At the r2SCAN level, CuPt-ordered GaAlAs₂ in R3m (-0.75% biaxial strain parallel to (0001)) shows a (0001) out-of-plane strain of 0.348 %.
At the HSE06 level, trigonal Ba₂SrAs₂ in P-3m1 (-0.75% biaxial strain parallel to (0001)) shows a (0001) out-of-plane strain of 0.997 %.
At the HSE06 level, Ga2AlAs3 in P3m1 (+1.2% biaxial strain in the (0001) plane) shows a (0001) out-of-plane strain of -0.450 %.
According to r2SCAN, trigonal YScAu₂Ge₂ in P3m1 (+1.6% biaxial strain parallel to (0001)) has a (0001) out-of-plane strain of -1.287 %.
According to r2SCAN, AlBNP in P3m1 (+1.5% biaxial strain in the (0001) plane) has a (0001) out-of-plane strain of -0.425 %.
According to HSE06, GaAl3BAs5 in R3m (-0.75% biaxial strain in the (0001) plane) has a (0001) out-of-plane strain of 0.340 %.
According to r2SCAN, rhombohedral Mg₂ScTaO₆ in R3 (+0.75% biaxial strain parallel to (0001)) has a (0001) out-of-plane strain of -0.532 %.
According to r2SCAN+D3(BJ), rhombohedral ScI₃ in R-3 (+1.5% biaxial strain parallel to (0001)) has a (0001) out-of-plane strain of -0.524 %.
According to HSE06, MgCd2S2Te in P3m1 (+1.5% biaxial strain in the (0001) plane) has a (0001) out-of-plane strain of -1.137 %.
At the HSE06 level, rhombohedral CsZn₂BO₃Cl₂ in R32 (-0.5% biaxial strain parallel to (0001)) shows a (0001) out-of-plane strain of 0.633 %.
At the r2SCAN level, rhombohedral KNa₂LaI₆ in R3 (+1% biaxial strain parallel to (0001)) shows a (0001) out-of-plane strain of -1.035 %.
At the r2SCAN+rVV10 level, hexagonal MoTe₂ in P-6m2 (+1% biaxial strain parallel to (0001)) shows a (0001) out-of-plane strain of -0.356 %.